At the PBEsol ΔSCF on r2SCAN+rVV10 geometries level, a surface Ru atom (bonded to 6 Al and 4 Ru, and to Cl of the adsorbate; 0.1 Å above the adsorbate-free surface's top heavy atom; one of 2 alike) beside intact adsorbed SOCl2 on bare RuAl (110) substrate (coverage 1.00 per nm²) (remark: its lab check passed, but had no case like this; partly dissociated, with a bond stretched by over 18%; at best metastable, as a reacted form is lower) shows a Ru 3d5/2 binding energy shift relative to the substrate peak of 0.11 eV.